Simulation summary

TlCrCl3 (Pnma, No. 62) / r2SCAN+U+rVV10 / convex hull distance ΔE_hull: 12 meV per atom / ρ_calc: 4.95 g/cc / DFT+SOC formation energy: -1.255 eV atom⁻¹
V2Pd8Pt (C2/m, No. 12) / r²SCAN / minimum vanadium–palladium bond distance d_min: 2.65 Å / minimum palladium–platinum bond distance d_min: 2.73 Å
AcCrO4Cl (C2/m) / r2SCAN shifted to the HSE06 gap / refractive index nb at 589 nm: 1.95 / refractive index at 589 nm normal to the ab plane: 2.07 / refractive index at 589 nm for light polarized along a: 2.11
CsCuBrF2 (Cmcm) / r²SCAN / ΔE to next VB (same spin): 0.72 eV